[r2SCAN+rVV10] K4(CO3)2·3H2O in C2/c: splitting of the top two valence bands = 0.00 eV
[r2SCAN+rVV10] tetragonal K2SnCl6: splitting of the top two valence bands = 0.00 eV
[r²SCAN] Fr2NaIrF6 in Fm-3m: splitting of the top two valence bands = 0.00 eV
[r2SCAN+rVV10] Cs3CdGe2Br9 in No. 164: splitting of the top two valence bands = 1.04 eV
[r²SCAN] CaGe7N10 in No. 7: splitting of the top two valence bands = 0.00 eV
[r²SCAN] Rb2Pb4O7 in No. 2: splitting of the top two valence bands = 0.06 eV
[r²SCAN] Nd3TaO7 in No. 20: splitting of the top two valence bands = 0.03 eV
[r2SCAN+rVV10] H2S in No. 57: splitting of the top two valence bands = 0.00 eV
[r2SCAN+rVV10] Na2ThTe3 in No. 12: splitting of the top two valence bands = 0.00 eV
[r²SCAN] RbRhF4 in No. 15: splitting of the top two valence bands = 0.00 eV
[r²SCAN] AgZn2F5 in No. 63: splitting of the top two valence bands = 0.00 eV
[r2SCAN+rVV10] B6H10 in No. 36: splitting of the top two valence bands = 0.01 eV
[r²SCAN] CaZr(PO4)2 in No. 62: splitting of the top two valence bands = 0.00 eV
[r²SCAN] Sr3SnBr4F4 in No. 99: splitting of the top two valence bands = 0.83 eV
[r²SCAN] ZnTaO3F in No. 2: splitting of the top two valence bands = 0.10 eV
[r²SCAN] Ga3O3(PO4) in No. 160: splitting of the top two valence bands = 0.00 eV
[r²SCAN] Rb2HfW3O12 in No. 166: splitting of the top two valence bands = 0.00 eV
[r2SCAN+rVV10] Cs2AuTaS4 in No. 70: splitting of the top two valence bands = 0.00 eV
[r²SCAN] LiIO4 in P21/c: splitting of the top two valence bands = 0.00 eV
[r²SCAN] Ba7TiN6 in No. 60: splitting of the top two valence bands = 0.00 eV
[r²SCAN] NaHfAsSe in No. 160: splitting of the top two valence bands = 0.00 eV
[r2SCAN+rVV10] Cs4AuH2Cl in No. 10: splitting of the top two valence bands = 0.16 eV
[r2SCAN+rVV10] C10H9N3O2S2 in P-1: splitting of the top two valence bands = 0.02 eV
[r2SCAN+rVV10] C18H14FNO4 in P21: splitting of the top two valence bands = 0.00 eV
[r2SCAN+rVV10] ordered KBa0.5Ca0.5Cl3 in No. 14: splitting of the top two valence bands = 0.00 eV
[r2SCAN+rVV10] RbZnSbBr6 in P312: splitting of the top two valence bands = 0.75 eV
[r²SCAN] CaSiO3 in No. 15: splitting of the top two valence bands = 0.12 eV
[r2SCAN+rVV10] C13H9ClO2 in P-1: splitting of the top two valence bands = 0.00 eV
[r²SCAN] Al2TeO6 in No. 58: splitting of the top two valence bands = 0.35 eV
[r²SCAN] LuF3 in No. 164: splitting of the top two valence bands = 0.33 eV
[r2SCAN+rVV10] BiPoI in No. 156: splitting of the top two valence bands = 0.61 eV
[r2SCAN+rVV10] Tl2GeSe3 in P-1: splitting of the top two valence bands = 0.07 eV